Calculated properties

Q: What does rSCAN give for CsNaTeSe (P3m1)?
A: The volume is 41 Å³/atom.

Task: estimate the PET-OMat-S (machine-learned potential) result for monoclinic La2Pd4Pt2In (C2/m, No. 12).
Answer: shear modulus (Hill average) 34.78 GPa, Young's modulus (Hill average) 94.40 GPa, Poisson's ratio (Hill average) 0.357, longitudinal speed of sound in a polycrystal 3.787 km/s, transverse speed of sound in a polycrystal 1.784 km/s and elastic Debye temperature 218.8 K

Task: estimate the BEEF-vdW result for rhombohedral Pb2Ge3 (R3m, No. 160) (remark: doubtful: it includes the strain energy of another functional's geometry).
Answer: formation energy 0.3 eV/atom

Q: What does PBEsol+SOC give for hexagonal FeNiAs (P-62m, No. 189) (magnetic ordering: UUD)?
A: The net magnetic moment is 0.1 μB/atom.